Computed values

| formula | symmetry | case | functional | remark | result |
|---|---|---|---|---|---|
| 4H-silicon carbide | - | nitrogen–titanium defect pair (N_C–Ti_Si), 4H polytype, charge 0, spin 1/2, on the hexagonal site of C and the quasi-cubic site of Si, about Cs symmetry, nucleus: C with 3 Si at 1.83 to 1.85 Å and 1 Ti at 2.02 Å, 2.02 Å from the atom with the most spin, mean of 2 alike | HSE06 | - | ¹³C isotropic hyperfine parameter a_iso -10.1 MHz; dipolar ¹³C hyperfine coupling constant T (A∥ = a_iso + 2T) 0.60 MHz; spin density integrated over the atom's Voronoi cell -0.002 electrons; s contribution to the site's PAW-sphere spin magnetisation -0.002 electrons; p-orbital spin population in the atom's PAW sphere -0.011 electrons |
| cubic carbon | Fd3̄m, cubic | iron substitutional (Fe_C), charge -1, spin 1/2, about C3v symmetry, nucleus: C with 4 C at 1.49 to 1.55 Å, 2.51 Å from the atom with the most spin, mean of 3 alike | r2SCAN on HSE06 geometries | in a test radical the isotropic part was over 25% off the all-electron value | ¹³C isotropic hyperfine parameter a_iso -15.1 MHz; dipolar ¹³C hyperfine coupling constant T (A∥ = a_iso + 2T) 0.56 MHz |